First-principles data

compound	space group	case	method	remark	formation energy [eV per atom]	experimental value
monoclinic HfAu5	C2/m, no. 12	-	HSE06 hybrid DFT	doubtful: it includes the strain energy of another functional's geometry	-0.28	-
hexagonal Hf2CSi	P6_3/mmc, no. 194	-	DFT-LDA	doubtful: it includes the strain energy of another functional's geometry	-0.86	-
tetragonal ScPd4Au3	I4/mmm, no. 139	-	HSE06 hybrid DFT	doubtful: it includes the strain energy of another functional's geometry	-0.59	-
orthorhombic ScHfZrTi5	Amm2, no. 38	-	r2SCAN meta-GGA	-	0.04	-
tetragonal CuAuSn	I4/mmm, no. 139	-	DFT (PBEsol)	-	-0.12	-
orthorhombic Ti6CrMnIr4	Amm2, no. 38	-	DFT (PBEsol)	-	-0.74	-
ScSbS2	C2/c	-	vdW-DF-C09	-	-1.39	-
tetragonal AuAsO4	I-4, no. 82	-	r2SCAN+D3(BJ)	-	-0.77	-
hexagonal AgAl	P6_3/m, no. 176	-	PET-OMAD-S (machine-learned potential)	-	0.00	-
trigonal MgAu2AgAl2	P-3m1, no. 164	-	PET-MAD-S 1.6 (machine-learned potential)	-	-0.37	-
Ca3MgIn4	P4/mmm	-	MACE-MPA-0 (machine-learned potential)	-	-0.38	-
NiPtAl2O8	Pmmm	-	r2SCAN meta-GGA	-	-1.62	-
rhombohedral zirconium dibromide	R-3, no. 148	-	r2SCAN+D3(BJ)	-	-1.62	ZrBr2 (phase not stated): formation enthalpy -96.7 kcal/mol (298 K)
monoclinic Li2GeZrSe4	P2/m, no. 10	-	HSE06 hybrid DFT	-	-1.15	-
orthorhombic Sc2BiSbO8	Immm, no. 71	-	MACE-MPA-0 (machine-learned potential)	-	-2.31	-
RbSrSb	P4/nmm	-	rSCAN	doubtful: it includes the strain energy of another functional's geometry	-0.93	-
TaIr2Ga	I4/mmm	-	DFT-LDA	doubtful: it includes the strain energy of another functional's geometry	-0.56	-
orthorhombic Ti6Nb3FeCo2	Cmmm, no. 65	-	AM05	doubtful: it includes the strain energy of another functional's geometry	-0.18	-
monoclinic Hf3Ni2Si3Ge	Cm, no. 8	-	DFT (PBEsol)	-	-0.80	-
Cu4Cd2TiSnSe4Te4	Amm2	-	PET-OMat-S (machine-learned potential)	-	-0.36	-
monoclinic Ba4Cd2AsP3	Cm, no. 8	-	PBEsol+D3(BJ)	doubtful: it includes the strain energy of another functional's geometry	-0.93	-
rhombohedral GaGeSe	R-3m, no. 166	two-dimensional structure, number of layers: 1	PBEsol+D3(BJ)	doubtful: it includes the strain energy of another functional's geometry	-0.26	-
monoclinic HfS2Cl2	C2/m, no. 12	-	MACE-MPA-0 (machine-learned potential)	doubtful: it includes the strain energy of another functional's geometry	-1.44	-
BaMg2Ga6	Immm	-	r2SCAN meta-GGA	-	-0.31	-
Sn3GeSe4	P2/c	-	r2SCAN meta-GGA	doubtful: it includes the strain energy of another functional's geometry	-0.33	-
rhombohedral InSbGeTe4	R3m, no. 160	-	DFT-LDA	doubtful: it includes the strain energy of another functional's geometry	-0.16	-
monoclinic IrRh5Co8	C2, no. 5	-	DFT (PBEsol)	-	0.07	-
rhombohedral AgCuF6	R-3, no. 148	-	r2SCAN meta-GGA	-	-1.41	-
CaNi2In2	C2/m	-	MS-PBEl	doubtful: it includes the strain energy of another functional's geometry	-0.25	-
Sr3Au2Sn3Pb	Cm	-	MACE-MPA-0 (machine-learned potential)	doubtful: this method may have relaxed the cell to another structure than the given one	-0.61	-
orthorhombic Y7Co2Te2	Imm2, no. 44	-	MACE-MPA-0 (machine-learned potential)	-	-0.62	-
trigonal GaAl5P4As2	P3m1, no. 156	-	r2SCAN+D3(BJ)-ATM	-	-0.65	-